Computed values

Formula; System; Method; Remark; Result
oxidation of the Si–Ge bond in Si(OSiH3)(GeH3)2-GeH3 (a cluster model of native-oxide-covered SiGe) by aqueous peracetic acid; one-step oxidation, [etchant] = 1 M, 3 extra explicit H2O; PBE0-D3(BJ)/SMD//B3LYP-D4; this method missed its lab check; "free energy of the pre-reaction complex with respect to the isolated reactants at 25 °C 24.0 kJ mol⁻¹; Gibbs energy of the transition state relative to the separated reactants (Si-O forms, Ge-O forms, Si-Ge breaks, O-O breaks and H transfer, 25 °C) 89.9 kJ/mol; ΔG_PC relative to isolated reactants (T = 25 °C) -407.5 kJ mol⁻¹"
nucleophilic cleavage by F⁻ of the Si–N bond in the Si(OH)F2-NHSiH3 cluster model of Si3N4 in aqueous media; 3 additional explicit water molecules, 1 M etchant, associative mechanism; DLPNO-CCSD(T)/CBS//B3LYP-D4 plus ωB97M-V/SMD solvation; this method missed its lab check; "free energy of the pre-reaction complex with respect to the isolated reactants at 25 °C 18.1 kJ mol⁻¹; Gibbs energy change at 25 °C on going from the separated reactants to transition state 1 (Si-O formation accompanied by 2 H transfers) 55.0 kJ mol⁻¹; Gibbs free energy at 25 °C of adduct intermediate Int1 referenced to the infinitely separated reactants 24.0 kJ mol⁻¹; Gibbs free energy change from the isolated reactants to the second transition state (involving 2 H transfers) at 25 °C 50.8 kJ mol⁻¹; Gibbs free energy of the second intermediate (adduct) relative to the separated reactants at 25 °C 10.2 kJ mol⁻¹; G_rel of the 3rd TS (Si-F bond-forming step, T = 25 °C, zero at separated reactants) 52.4 kJ mol⁻¹"
tin-oxo resist model compound Sn(CH3)(OH)2-OSn(OH)2CH3 undergoing Sn–O cleavage by HF in aqueous medium; 3 additional explicit waters, etchant concentration 1 mol/L, via initial coordination of the entering group to the metal; r2SCAN-D4/SMD//B3LYP-D4; "this method missed its lab check; includes the metal's uptake of water; the metal may hold too few waters; forms with a further bridge, which can be much lower, were left out"; "free energy of the pre-reaction complex with respect to the isolated reactants at 25 °C -12.9 kJ mol⁻¹; G(TS1) − G(separated reactants) for Sn–F formation at 25 °C -12.7 kJ mol⁻¹; free energy of intermediate 1 (bond not yet cleaved, new ligand other than water bound to the metal) at 25 °C with respect to the separated reactants -46.9 kJ mol⁻¹; Gibbs free energy change from the isolated reactants to the second transition state (involving 2 H transfers) at 25 °C -12.9 kJ mol⁻¹; Gibbs free energy change at 25 °C from the separated reactants to the second intermediate, with the bond intact and a new non-water ligand on the metal center -51.0 kJ mol⁻¹; ΔG‡ of TS3 (step with 3 H transfers) with respect to the separated reactants at 25 °C -19.0 kJ mol⁻¹"
H3O⁺-assisted Si–O bond scission by HF in the zirconium silicate cluster Si(OH)3-OZr(OH)3 in water; explicit solvation by 3 extra waters, 1 molar etchant in preassociated form, associative channel; ωB97M-V/C-PCM//B3LYP-D4; "this method missed its lab check; includes the metal's uptake of water; the metal may hold too few waters; forms with a further bridge, which can be much lower, were left out"; "free energy of the pre-reaction complex with respect to the isolated reactants at 25 °C -93.0 kJ mol⁻¹; G(TS1) − G(separated reactants) for Si–F formation at 25 °C -55.8 kJ mol⁻¹; Gibbs free energy at 25 °C of adduct intermediate Int1 referenced to the infinitely separated reactants -71.5 kJ mol⁻¹; Gibbs free energy change from the isolated reactants to the second transition state (involving 3 H transfers) at 25 °C -50.6 kJ mol⁻¹; Gibbs free energy of the second intermediate (adduct) relative to the separated reactants at 25 °C -86.6 kJ mol⁻¹; G(TS3, Si-O breaking) − ΣG(isolated reactants) at 25 °C -57.6 kJ mol⁻¹"
aqueous-phase scission of the silicon–oxygen bond in SiF3-OSi(OSiH3)3 (a molecular model for SiO2) by H3PO4; 3 additional explicit water molecules, 1 M etchant, associative mechanism; ωB97M-V/SMD//B3LYP-D4; this method missed its lab check; "free energy of the pre-reaction complex with respect to the isolated reactants at 25 °C 18.7 kJ mol⁻¹; Gibbs free energy at 25 °C of adduct intermediate Int1 referenced to the infinitely separated reactants 12.5 kJ mol⁻¹; Gibbs free energy of the second intermediate (adduct) relative to the separated reactants at 25 °C 38.6 kJ mol⁻¹; G(TS3, Si-O breaking) − ΣG(isolated reactants) at 25 °C 46.7 kJ mol⁻¹; ΔG_PC relative to isolated reactants (T = 25 °C) 28.0 kJ mol⁻¹"
aqueous cleavage of the Si-C bond of Si(OH)3-CH2SiH3 (a cluster model of SiC or SiCO) by HF with H3O⁺; 3 further explicit waters, etchant at 1 mol/L, its parts already together, dissociative path; ωB97M-V/C-PCM//B3LYP-D4; this method missed its lab check; "free energy of the pre-reaction complex with respect to the isolated reactants at 25 °C 27.7 kJ mol⁻¹; relative Gibbs free energy of transition state 1 (H transfer, 25 °C, separated reactants = 0) 151.6 kJ mol⁻¹; ΔG for forming the first intermediate from the separated reactants at 25 °C, prior to bond cleavage 130.3 kJ mol⁻¹; G_IM2 − ΣG(isolated reactants) at 25 °C (bond-cleaved intermediate with the vacated site unoccupied) 107.1 kJ mol⁻¹; ΔG_PC relative to isolated reactants (T = 25 °C) -80.7 kJ mol⁻¹"
HF-mediated hydrolytic cleavage of the Si–F bond of Si(OH)F2-F in water; 3 additional explicit water molecules, 1 M etchant, associative mechanism; DLPNO-CCSD(T)/CBS//B3LYP-D4 plus ωB97M-V/SMD solvation; this method missed its lab check; "free energy of the pre-reaction complex with respect to the isolated reactants at 25 °C 38.0 kJ mol⁻¹; Gibbs free energy at 25 °C of adduct intermediate Int1 referenced to the infinitely separated reactants 20.7 kJ mol⁻¹; Gibbs free energy of the second intermediate (adduct) relative to the separated reactants at 25 °C 26.4 kJ mol⁻¹; relative Gibbs energy of transition state 3 (Si-F cleavage and 3 H transfers, separated reactants = 0, 25 °C) 56.9 kJ mol⁻¹; ΔG_PC relative to isolated reactants (T = 25 °C) 31.8 kJ mol⁻¹"
aqueous cleavage of the Si-O bond of Si(OCH3)2(CH2OC(O)(C(CH3)(=CH2)))-OCH3 by OH⁻; 3 additional explicit water molecules, 1 M etchant, associative mechanism; PBE0-D3(BJ)/SMD//B3LYP-D4; this method missed its lab check; "free energy of the pre-reaction complex with respect to the isolated reactants at 25 °C 31.2 kJ mol⁻¹; G(TS1) − G(separated reactants) for Si–O formation at 25 °C 61.0 kJ mol⁻¹; Gibbs free energy of the intermediate (adduct) relative to the separated reactants at 25 °C 16.6 kJ mol⁻¹; G(TS2) − ΣG(isolated reactants) for Si–O bond breaking with 2 H transfers at 25 °C 40.8 kJ mol⁻¹; ΔG_PC relative to isolated reactants (T = 25 °C) -22.6 kJ mol⁻¹"
Si(OH)3-NH2 + H2O reaction in aqueous solution (Si–N cleavage, silicon nitride cluster model); associative route in pure H₂O, 3 explicit waters in addition to the reactants; ωB97M-V/SMD//B3LYP-D4; this method missed its lab check; "free energy of the pre-reaction complex with respect to the isolated reactants at 25 °C 9.2 kJ mol⁻¹; Gibbs energy change at 25 °C on going from the separated reactants to transition state 1 (Si-O formation accompanied by 2 H transfers) 53.9 kJ mol⁻¹; Gibbs free energy of the intermediate (adduct) relative to the separated reactants at 25 °C -8.4 kJ mol⁻¹; G_rel(TS2) at 25 °C (Si–N bond rupture, isolated reactants = 0) 4.2 kJ mol⁻¹; ΔG_PC relative to isolated reactants (T = 25 °C) -39.6 kJ mol⁻¹"
the aqueous cleavage of the Ti-O bond of Ti(OH)2F-OTi(OH)3 (a cluster model of TiO2) by HF; 3 further explicit waters, etchant at 1 mol/L, a path on which the metal first binds the new group; ωB97M-V/SMD//B3LYP-D4; "this method missed its lab check; includes the metal's uptake of water; the metal may hold too few waters; forms with a further bridge, which can be much lower, were left out"; "free energy of the pre-reaction complex with respect to the isolated reactants at 25 °C 1.1 kJ mol⁻¹; ΔG‡(TS1) vs. separated reactants (Ti–F formation + H transfer, 25 °C) 14.6 kJ mol⁻¹; free energy of intermediate 1 (bond not yet cleaved, new ligand other than water bound to the metal) at 25 °C with respect to the separated reactants -34.4 kJ mol⁻¹; G(TS2) − G(separated reactants) for H transfer at 25 °C -3.7 kJ mol⁻¹; Gibbs free energy change at 25 °C from the separated reactants to the second intermediate, with the bond intact and a new non-water ligand on the metal center -10.8 kJ mol⁻¹; G(TS3, Ti-O breaking) − ΣG(isolated reactants) at 25 °C 13.1 kJ mol⁻¹"
aqueous-phase reaction of OH⁻ with SiH2(OH)-SiH(SiH3)2 (Si cluster model) that breaks the Si-Si bond; explicit solvation by 3 extra waters, 1 molar etchant, direct channel, not via an adduct; LC-ωPBE-D3(BJ)/SMD//B3LYP-D4; this method missed its lab check; "free energy of the pre-reaction complex with respect to the isolated reactants at 25 °C -12.2 kJ mol⁻¹; Gibbs free energy of TS1 (Si–O formation, Si–Si cleavage and H transfer) relative to the separated reactants at 25 °C 62.7 kJ mol⁻¹; G(intermediate) − G(separated reactants) at 25 °C (bond broken, new group on the center) -7.7 kJ mol⁻¹; G(TS2) − G(separated reactants) for H transfer at 25 °C -1.5 kJ mol⁻¹; ΔG_PC relative to isolated reactants (T = 25 °C) -81.9 kJ mol⁻¹"
Si-H cleavage reaction between the HF2⁻ anion and SiGe in aqueous media (cluster model: Si(GeH3)2(OH)-H); 3 additional explicit water molecules, 1 M etchant, associative mechanism; ωB97M-V/C-PCM//B3LYP-D4; this method missed its lab check; "free energy of the pre-reaction complex with respect to the isolated reactants at 25 °C 24.8 kJ mol⁻¹; G(TS1) − G(separated reactants) for Si–F formation at 25 °C 46.8 kJ mol⁻¹; Gibbs free energy of the intermediate (adduct) relative to the separated reactants at 25 °C 29.1 kJ mol⁻¹; ΔG(TS2) vs. separated reactants (Si-H breaks, 2 H transfers, 25 °C) 73.9 kJ mol⁻¹; ΔG_PC relative to isolated reactants (T = 25 °C) -64.7 kJ mol⁻¹"
Si-Si bond oxidation by peracetic acid in water (Si cluster model SiH(OH)2-SiH3); extra explicit H2O: 3, etchant: 1 mol/L, reaction type: multistep oxidation; r2SCAN-D4/SMD//B3LYP-D4; this method missed its lab check; "free energy of the pre-reaction complex with respect to the isolated reactants at 25 °C 11.0 kJ mol⁻¹; Gibbs free energy of the intermediate (adduct) relative to the separated reactants at 25 °C 42.5 kJ mol⁻¹; free energy of the second transition state (Si–O bond forming, Si–Si and O–O bonds breaking, hydrogen transfer) with respect to the isolated reactants at 25 °C 37.9 kJ mol⁻¹; ΔG_PC relative to isolated reactants (T = 25 °C) -533.6 kJ mol⁻¹"
Si(CH3)(OH)2–OSiH3 + NH3 (aqueous Si–O cleavage, low-k organosilicate cluster model); 3 additional explicit water molecules, 1 M etchant, associative mechanism; ωB97M-V/C-PCM//B3LYP-D4; this method missed its lab check; "free energy of the pre-reaction complex with respect to the isolated reactants at 25 °C 31.3 kJ mol⁻¹; G(TS1) − G(separated reactants) for Si–N formation at 25 °C 56.9 kJ mol⁻¹; Gibbs free energy of the intermediate (adduct) relative to the separated reactants at 25 °C 63.2 kJ mol⁻¹; G_rel(TS2) at 25 °C (Si–O bond rupture, isolated reactants = 0) 116.9 kJ mol⁻¹; ΔG_PC relative to isolated reactants (T = 25 °C) 86.1 kJ mol⁻¹"
the aqueous cleavage of the Ge-H bond of GeH(SiH3)F-H (a cluster model of SiGe) by water; 3 further explicit waters, in pure water, associative path; DLPNO-CCSD(T)/CBS//B3LYP-D4 plus ωB97M-V/SMD solvation; this method missed its lab check; "free energy of the pre-reaction complex with respect to the isolated reactants at 25 °C 24.0 kJ mol⁻¹; Gibbs free energy of the intermediate (adduct) relative to the separated reactants at 25 °C 24.2 kJ mol⁻¹; ΔG(TS2) vs. separated reactants (Ge-H breaks, 4 H transfers, 25 °C) 156.0 kJ mol⁻¹; ΔG_PC relative to isolated reactants (T = 25 °C) 5.8 kJ mol⁻¹"
aqueous-phase scission of the zirconium–oxygen bond in Zr(OH)3-OZr(OH)3 (a molecular model for ZrO2) by NH3; 3 additional explicit waters, etchant concentration 1 mol/L, via initial coordination of the entering group to the metal; LC-ωPBE-D3(BJ)/SMD//B3LYP-D4; "this method missed its lab check; includes the metal's uptake of water; the metal may hold too few waters; forms with a further bridge, which can be much lower, were left out"; "free energy of the pre-reaction complex with respect to the isolated reactants at 25 °C -56.5 kJ mol⁻¹; G(TS1) − G(separated reactants) for Zr–N formation at 25 °C -38.7 kJ mol⁻¹; ΔG of the intermediate vs. separated reactants (bond intact, new ligand other than H2O on the metal, 25 °C) -90.9 kJ mol⁻¹; G_rel(TS2) at 25 °C (Zr–O bond rupture, isolated reactants = 0) -25.2 kJ mol⁻¹; ΔG_PC relative to isolated reactants (T = 25 °C) -41.7 kJ mol⁻¹"
aqueous cleavage of the Zr-O bond of Zr(OH)3-OSi(OH)3 (a cluster model of a silicate of Zr) by acid hydrolysis with H3O⁺; hydrolysis reaction, 3 additional explicit waters, etchant concentration 1 mol/L; LC-ωPBE-D3(BJ)/SMD//B3LYP-D4; "this method missed its lab check; includes the metal's uptake of water; the metal may hold too few waters; forms with a further bridge, which can be much lower, were left out"; "free energy of the pre-reaction complex with respect to the isolated reactants at 25 °C -52.2 kJ mol⁻¹; transition-state Gibbs energy with respect to the separated reactants (Zr–O scission, 25 °C) 7.6 kJ mol⁻¹; ΔG_PC relative to isolated reactants (T = 25 °C) -28.4 kJ mol⁻¹"
Si–Si bond scission in SiH(SiH3)2-SiH3 (Si cluster model) by aqueous F⁻ in the presence of NH4⁺; explicit solvation by 3 extra waters, 1 molar etchant in preassociated form, associative channel; LC-ωPBE-D3(BJ)/SMD//B3LYP-D4; this method missed its lab check; "free energy of the pre-reaction complex with respect to the isolated reactants at 25 °C 25.9 kJ mol⁻¹; G(TS1) − G(separated reactants) for Si–F formation at 25 °C 76.7 kJ mol⁻¹; Gibbs free energy at 25 °C of adduct intermediate Int1 referenced to the infinitely separated reactants 69.3 kJ mol⁻¹; Gibbs energy of the second transition state relative to the separated reactants (Si-O forms and Si-Si breaks, 25 °C) 140.0 kJ/mol; ΔG(IM2) relative to isolated reactants (bond cleaved, new group on central atom, T = 25 °C) 137.6 kJ mol⁻¹; G_rel of the 3rd TS (H transfer, T = 25 °C, zero at separated reactants) 131.6 kJ mol⁻¹"
GeH(GeH3)F-GeH3 + HF reaction in water (Ge-Ge cleavage, Ge cluster model); 3 additional explicit water molecules, 1 M etchant, associative mechanism; PBE0-D3(BJ)/SMD//B3LYP-D4; this method missed its lab check; "free energy of the pre-reaction complex with respect to the isolated reactants at 25 °C 22.3 kJ mol⁻¹; Gibbs free energy at 25 °C of adduct intermediate Int1 referenced to the infinitely separated reactants 45.6 kJ mol⁻¹; ΔG(IM2) relative to isolated reactants (bond cleaved, new group on central atom, T = 25 °C) 145.8 kJ mol⁻¹; ΔG_PC relative to isolated reactants (T = 25 °C) 28.8 kJ mol⁻¹"
wet chemical oxidation of the Ga-As bond in GaAs (cluster model GaCl2(H2O)-AsH2) by aqueous H2O2; extra explicit H2O: 3, etchant: 1 mol/L, reaction type: multistep oxidation; LC-ωPBE-D3(BJ)/SMD//B3LYP-D4; "this method missed its lab check; includes the metal's uptake of water; the metal may hold too few waters"; "free energy of the pre-reaction complex with respect to the isolated reactants at 25 °C 8.9 kJ mol⁻¹; Gibbs energy of the first transition state relative to the separated reactants (As-O forms, O-O breaks and 3 H transfers, 25 °C) 120.0 kJ/mol; Gibbs energy of the intermediate relative to the separated reactants (with the bond whole and no new group other than water on the metal after the oxidant has split, 25 °C) -284.7 kJ/mol; ΔG_PC relative to isolated reactants (T = 25 °C) -314.1 kJ mol⁻¹"
Si(NH2)2(OH)-N(SiH3)2 + H3O⁺ acid hydrolysis reaction in water (Si–N cleavage, silicon nitride cluster model); 3 additional explicit water molecules, 1 M etchant, associative mechanism; PBE0-D3(BJ)/SMD//B3LYP-D4; this method missed its lab check; "free energy of the pre-reaction complex with respect to the isolated reactants at 25 °C -17.6 kJ mol⁻¹; G(TS1) − G(separated reactants) for Si–O formation at 25 °C 4.9 kJ mol⁻¹; Gibbs free energy at 25 °C of adduct intermediate Int1 referenced to the infinitely separated reactants -14.0 kJ mol⁻¹; Gibbs free energy change from the isolated reactants to the second transition state (involving 3 H transfers) at 25 °C 5.2 kJ mol⁻¹; Gibbs free energy of the second intermediate (adduct) relative to the separated reactants at 25 °C -63.1 kJ mol⁻¹; G_rel of the 3rd TS (Si-O bond-forming step, T = 25 °C, zero at separated reactants) -25.1 kJ mol⁻¹"
Si-Cl acid hydrolysis of Si(SiH3)3-Cl with H3O⁺ (halogen-etched Si cluster model, aqueous); 3 additional explicit water molecules, 1 M etchant, associative mechanism; r2SCAN-D4/SMD//B3LYP-D4; "this method missed its lab check; probably too high, as the hydronium must stay beside the bond"; "free energy of the pre-reaction complex with respect to the isolated reactants at 25 °C 34.6 kJ mol⁻¹; Gibbs free energy of the intermediate (adduct) relative to the separated reactants at 25 °C 65.1 kJ mol⁻¹; ΔG‡ of the second TS (Si–Cl scission with H transfer, 25 °C) measured from the separated reactants 75.0 kJ mol⁻¹; ΔG_PC relative to isolated reactants (T = 25 °C) 52.8 kJ mol⁻¹"
wet-etch step in which aqueous OH⁻ breaks the In-N bond of the InN cluster model In(OH)2(H2O)-NHIn(OH)2(H2O); hydrolysis reaction, 3 additional explicit waters, etchant concentration 1 mol/L; ωB97M-V/SMD//B3LYP-D4; "this method missed its lab check; includes the metal's uptake of water; the metal may hold too few waters; forms with a further bridge, which can be much lower, were left out"; "free energy of the pre-reaction complex with respect to the isolated reactants at 25 °C -47.9 kJ mol⁻¹; transition-state Gibbs energy with respect to the separated reactants (In–N scission, 25 °C) 8.7 kJ mol⁻¹; ΔG_PC relative to isolated reactants (T = 25 °C) -51.5 kJ mol⁻¹"
Hf-N bond-breaking reaction in wet etching of an oxidized hafnium nitride surface (modeled as the cluster Hf(OH)3-NHHf(OH)3) by aqueous H3PO4; 3 additional explicit waters, etchant concentration 1 mol/L, via initial coordination of the entering group to the metal; ωB97M-V/C-PCM//B3LYP-D4; "this method missed its lab check; includes the metal's uptake of water; the metal may hold too few waters; forms with a further bridge, which can be much lower, were left out"; "free energy of the pre-reaction complex with respect to the isolated reactants at 25 °C -138.1 kJ mol⁻¹; G(TS1) − G(separated reactants) for Hf–O formation at 25 °C -133.0 kJ mol⁻¹; ΔG of the intermediate vs. separated reactants (bond intact, new ligand other than H2O on the metal, 25 °C) -213.4 kJ mol⁻¹; ΔG_PC relative to isolated reactants (T = 25 °C) -265.2 kJ mol⁻¹"
GeF3-GeH3 + HF reaction in water (Ge-Ge cleavage, Ge cluster model); 3 additional explicit water molecules, 1 M etchant, associative mechanism; LC-ωPBE-D3(BJ)/SMD//B3LYP-D4; this method missed its lab check; "free energy of the pre-reaction complex with respect to the isolated reactants at 25 °C 31.5 kJ mol⁻¹; Gibbs free energy of the intermediate (adduct) relative to the separated reactants at 25 °C 20.5 kJ mol⁻¹; Gibbs energy of the second transition state relative to the separated reactants (Ge-O forms, Ge-Ge breaks and H transfer, 25 °C) 188.3 kJ/mol; ΔG_PC relative to isolated reactants (T = 25 °C) 20.2 kJ mol⁻¹"
aqueous reaction of H3PO4 with B(OH)2-OSi(OH)3 (a model cluster for borosilicate glass) that breaks the B–O bond; 3 additional explicit water molecules, 1 M etchant, associative mechanism; PBE0-D3(BJ)/SMD//B3LYP-D4; this method missed its lab check; "free energy of the pre-reaction complex with respect to the isolated reactants at 25 °C 10.7 kJ mol⁻¹; G(TS1) − G(separated reactants) for B–O formation at 25 °C 33.4 kJ mol⁻¹; Gibbs free energy of the intermediate (adduct) relative to the separated reactants at 25 °C 22.6 kJ mol⁻¹; ΔG‡ of the second TS (B–O scission with H transfer, 25 °C) measured from the separated reactants 45.8 kJ mol⁻¹; ΔG_PC relative to isolated reactants (T = 25 °C) 20.0 kJ mol⁻¹"
the aqueous cleavage of the Si-O bond of Si(OH)2-O in the ring Si(OH)2O(SiH2O) (a cluster model of strained SiO2) by H3PO4; 3 further explicit waters, etchant at 1 mol/L, associative path; PBE0-D3(BJ)/SMD//B3LYP-D4; this method missed its lab check; "free energy of the pre-reaction complex with respect to the isolated reactants at 25 °C 9.4 kJ mol⁻¹; G(TS1) − G(separated reactants) for Si–O formation at 25 °C 21.1 kJ mol⁻¹; Gibbs free energy at 25 °C of adduct intermediate Int1 referenced to the infinitely separated reactants -9.8 kJ mol⁻¹; Gibbs free energy of the second intermediate (adduct) relative to the separated reactants at 25 °C 11.5 kJ mol⁻¹; relative Gibbs energy of transition state 3 (Si-O cleavage and 2 H transfers, separated reactants = 0, 25 °C) 17.4 kJ mol⁻¹; ΔG_PC relative to isolated reactants (T = 25 °C) -88.6 kJ mol⁻¹"
Sn–O bond scission in Sn(OH)3-OSn(OH)3, a molecular model of SnO2, via acidic hydrolysis with H3O⁺ in water; hydrolysis reaction, 3 additional explicit waters, etchant concentration 1 mol/L; LC-ωPBE-D3(BJ)/SMD//B3LYP-D4; "this method missed its lab check; includes the metal's uptake of water; the metal may hold too few waters; forms with a further bridge, which can be much lower, were left out"; "free energy of the pre-reaction complex with respect to the isolated reactants at 25 °C -74.3 kJ mol⁻¹; transition-state Gibbs energy with respect to the separated reactants (Sn–O scission, 25 °C) -25.9 kJ mol⁻¹; ΔG_PC relative to isolated reactants (T = 25 °C) -60.5 kJ mol⁻¹"
aqueous oxidation of the Si-C bond of Si(OH)3-CH2SiH3 (a cluster model of SiC or SiCO) by peracetic acid; extra explicit H2O: 3, etchant: 1 mol/L, reaction type: multistep oxidation; PBE0-D3(BJ)/SMD//B3LYP-D4; this method missed its lab check; "free energy of the pre-reaction complex with respect to the isolated reactants at 25 °C 12.0 kJ mol⁻¹; ΔG‡(TS1) vs. separated reactants (Si–O formation + H transfer, 25 °C) 96.3 kJ mol⁻¹; Gibbs free energy of the intermediate (adduct) relative to the separated reactants at 25 °C 57.0 kJ mol⁻¹; Gibbs energy of the second transition state relative to the separated reactants (C-O forms, Si-C breaks, O-O breaks and 3 H transfers, 25 °C) 134.0 kJ/mol; ΔG_PC relative to isolated reactants (T = 25 °C) -298.2 kJ mol⁻¹"
Si–O bond scission by aqueous HF in the presence of H3O⁺ for the SiH2(OH)–OSiH3 cluster model of hydrogen silsesquioxane (HSQ); explicit solvation by 3 extra waters, 1 molar etchant in preassociated form, associative channel; ωB97M-V/C-PCM//B3LYP-D4; this method missed its lab check; "free energy of the pre-reaction complex with respect to the isolated reactants at 25 °C 30.7 kJ mol⁻¹; Gibbs energy change at 25 °C on going from the separated reactants to transition state 1 (Si-F formation accompanied by 3 H transfers) 64.8 kJ mol⁻¹; Gibbs free energy at 25 °C of adduct intermediate Int1 referenced to the infinitely separated reactants 20.1 kJ mol⁻¹; Gibbs free energy of the second intermediate (adduct) relative to the separated reactants at 25 °C 63.5 kJ mol⁻¹; Gibbs free energy of the third intermediate (adduct) relative to the separated reactants at 25 °C 26.4 kJ mol⁻¹; ΔG_PC relative to isolated reactants (T = 25 °C) 14.3 kJ mol⁻¹"
the aqueous cleavage of the Si-N bond of Si(NH2)F2-N(SiH3)2 (a cluster model of silicon nitride) by F⁻; 3 further explicit waters, etchant at 1 mol/L, associative path; DLPNO-CCSD(T)/CBS//B3LYP-D4 plus ωB97M-V/SMD solvation; this method missed its lab check; "free energy of the pre-reaction complex with respect to the isolated reactants at 25 °C 29.9 kJ mol⁻¹; G(TS1) − G(separated reactants) for Si–F formation at 25 °C 48.9 kJ mol⁻¹; Gibbs free energy at 25 °C of adduct intermediate Int1 referenced to the infinitely separated reactants -8.9 kJ mol⁻¹; G(TS2) − G(separated reactants) at 25 °C (TS2: Si–O formation + 2 H transfers) 55.4 kJ mol⁻¹; Gibbs free energy of the second intermediate (adduct) relative to the separated reactants at 25 °C -32.5 kJ mol⁻¹; Gibbs free energy of the third intermediate (adduct) relative to the separated reactants at 25 °C 34.4 kJ mol⁻¹"
wet chemical oxidation of the Si-Ge bond in SiGe (cluster model SiH2(OH)-Ge(GeH3)3) by aqueous H2O2; extra explicit H2O: 3, etchant: 1 mol/L, reaction type: multistep oxidation; PBE0-D3(BJ)/SMD//B3LYP-D4; this method missed its lab check; "free energy of the pre-reaction complex with respect to the isolated reactants at 25 °C 19.1 kJ mol⁻¹; Gibbs free energy at 25 °C of adduct intermediate Int1 referenced to the infinitely separated reactants 75.9 kJ mol⁻¹; Gibbs free energy of the second intermediate (adduct) relative to the separated reactants at 25 °C 42.6 kJ mol⁻¹; Gibbs energy of the third transition state relative to the separated reactants (Ge-O forms, Si-Ge breaks, O-O breaks and H transfer, 25 °C) 71.8 kJ/mol; ΔG_PC relative to isolated reactants (T = 25 °C) -406.0 kJ mol⁻¹"